DFT results

magnesium tin oxide MgSnO2 in Pm, monoclinic, neutral vacancy on the magnesium sublattice (VMg) (site 2 of 3), 24-atom cell, from the pure elements by rev-vdW-DF2 => formation energy 4.62 eV